We ran r2SCAN+rVV10//rev-vdW-DF2 on adsorbed CCNH on Ni/Si-terminated NiSi(111) (remark: the same calculation in rev-vdW-DF2 missed its lab check) and found that its formation energy relative to CH₄(g), NH₃(g) and H₂(g) is 3.06 eV.

We ran RPBE//rev-vdW-DF2 on CH₃C(CH₂)CH₂(ads) on nitrogen-terminated ε-TaN(101̄1) (remark: the same calculation in rev-vdW-DF2 missed its lab check) and found that its formation energy w.r.t. CH₄(g) + H₂(g) is 3.39 eV.

We ran optB88-vdW//rev-vdW-DF2 on MoO(EtCp) adsorbed on Mo(110) (remark: the same calculation in rev-vdW-DF2 missed its lab check) and found that its formation energy relative to Mo(s), CH₄(g), H₂O(g) and H₂(g) is 3.74 eV.

When O_i in a melt-quenched a-InGaZnO₄ model, dT/dt = -270 K/ps during the quench (at a site where it rests at charge 0 as a peroxide ion, with O bonded to Ga at 2.10 Å, In at 2.19 Å, Ga at 2.28 Å, and O bonded to In at 2.22 Å, In at 2.24 Å, Fermi level at the conduction band minimum, against ½O2) is calculated with r²SCAN (remark: a learned potential made the glass; not checked against measurements, and a related check on crystals missed; one site in one model), the defect formation energy, q = 0 is 0.82 eV.

We ran r2SCAN+rVV10//rev-vdW-DF2 on BCl_ads on ruthenium (0001) (remark: the same calculation in rev-vdW-DF2 missed its lab check) and found that its formation energy relative to BH₃(g), HCl(g) and H₂(g) is -2.70 eV.

We ran optB88-vdW//rev-vdW-DF2 on Co(Me-amd) adsorbed on Co/Si-terminated CoSi2(110) (Me-amd: N,N'-dimethylacetamidinate) (remark: the same calculation in rev-vdW-DF2 missed its lab check) and found that its formation energy relative to Co(s), CH₄(g), NH₃(g) and H₂(g) is 1.96 eV.

We ran r²SCAN on the O-site N dopant in amorphous InGaZnO (In/Ga/Zn = 1/1/4) (O site, host d(O–Zn) = 1.87, 1.92, 1.93 Å and d(O–In) = 2.24 Å, EF = E_CBM, μ = ½E(N₂) and ½E(O₂)) (remark: a learned potential made the glass; not checked against measurements, and a related check on crystals missed; a single hole may be bound too weakly; one site in one model) and found that its defect formation energy, q = 0 is 4.69 eV.

When O_i in a-In-Ga-O (In:Ga = 2:1) (site of a peroxide dumbbell at defect charge 0, one O lying 1.98 Å from Ga and 2.26 Å from In, its partner 2.22 and 2.24 Å from two In atoms, Fermi level at EC, half of one O₂ molecule as reference) is calculated with HISS (remark: a learned potential made the glass; not checked against measurements, and a related check on crystals missed; a single hole may be bound too weakly; one site in one model), the defect formation energy, q = -1 is 0.21 eV.

We ran r²SCAN on an O vacancy near the SiO₂/4H-SiC(112̄0) interface (2.2 Å into the amorphous SiO2 from interface 2, at a site bonded to 2 Si, Fermi level at the VBM of 4H-SiC, against O2 molecules) (remark: one site in one model; not converged with the cell's size; not checked against measurements) and found that its formation energy (q = +2) is 7.44 eV.

We ran HSE on an H-occupied O vacancy in amorphous Ga-Zn oxide with Ga:Zn = 1:1 (mean of 4 sites with 1 Ga + 2 Zn neighbors, EF = E_CBM, relative to ½O₂ and ½H₂) (remark: a learned potential made the glass; not checked against measurements; some of its traps are shallow in r2SCAN, and may ionise in a larger cell) and found that its defect formation energy, q = -1 is 3.94 eV.

When CCOH adsorbed on Rh(211) is calculated with optB88-vdW//rev-vdW-DF2 (remark: the same calculation in rev-vdW-DF2 missed its lab check), the formation energy relative to CH₄(g), H₂O(g) and H₂(g) is 2.14 eV.

When the neutral Si vacancy (V_Si) in MoSi₂ (I4/mmm) (rich limits from the elemental reference phases or the onset of spontaneous vacancy formation, neglecting secondary compound phases) is calculated with r²SCAN (remark: not checked against measurements; may not be converged with the cell's size), the formation energy under Mo-rich conditions is 1.71 eV and the formation energy under Si-rich conditions is 2.41 eV.

When the F_O defect in amorphous In₂O₃ (O site, pre-defect bonds to In of 2.09/2.10/2.17 Å, EF = EC, vs. ½F₂ and ½O₂) is calculated with HSE (remark: a learned potential made the glass; not checked against measurements; one site in one model), the defect formation energy, q = +1 is -1.70 eV and the defect formation energy, q = -1 is 0.79 eV.

We ran rev-vdW-DF2 on CH(ads) on (Al,Sc)-terminated Al₃Sc(111) with N preadsorbed at 14.6 nm⁻² (periodic surface cell of 1.16 square nanometres) (remark: this method missed its lab check on clean surfaces; the surface itself rearranges; the layer rearranges into a lower form than its reference; the layer has a lower arrangement that the search missed; may include a further rebuilding of the surface) and found that its formation energy w.r.t. CH₄(g) + H₂(g) is 0.77 eV and its ΔΔE_ads vs. clean surface (positive = weaker binding) is -0.53 eV.

When F on O's site in amorphous In-Ga oxide (In:Ga = 1:2) (at an O site originally bonded to Ga at 1.78 Å, In at 2.05 Å, In at 2.12 Å, Fermi level at the conduction band minimum, against ½F2 and ½O2) is calculated with HSE (remark: a learned potential made the glass; not checked against measurements; one site in one model; includes a lasting rearrangement of the glass), the defect formation energy, q = -1 is 0.00 eV.

We ran optB88-vdW//rev-vdW-DF2 on BF₂_ads on iridium (111) (remark: the same calculation in rev-vdW-DF2 missed its lab check) and found that its formation energy relative to HF(g), BH₃(g) and H₂(g) is -3.85 eV.